First-principles data

- outward diffusion of O at the Cu(100) surface, the most weakly bound atom of an adsorbed layer of 5.1 O atoms/nm² (3 per cell), with the others left on the surface, from its most stable site up to 2.15 Å deep to that on the surface: r²SCAN+rVV10 + harmonic transition-state theory on rescaled rev-vdW-DF2 geometries and vibrations (remark: not checked against measurements) log10 k (k in s⁻¹) at 200 °C 7.4, log10 k (k in s⁻¹) at 300 °C 8.3, log10 k (k in s⁻¹) at 400 °C 9.0
- GeSe in non-crystalline form, reaction Ge-Ge + H2O → Ge-OH + H-Ge of one molecule with one Ge-Ge bond, cleaving one typical 2.47 Å bond, attacked Ge center with 2 Se and 2 Ge ligands, leaving Ge with 2 Se and 2 Ge, angles to the bond at the leaving atom 91°, 102° and 151°: transition-state theory on r²SCAN+rVV10 (remark: not checked against measurements; a learned potential made the glass; may be several orders of magnitude too high; no tunnelling or back reaction) log10 of the rate constant in s⁻¹ from the pre-reaction complex at 25 °C -26.5, log10 of the reaction rate per bond in s⁻¹ at 25 °C, in equilibrium with the gas at 1 bar -26.5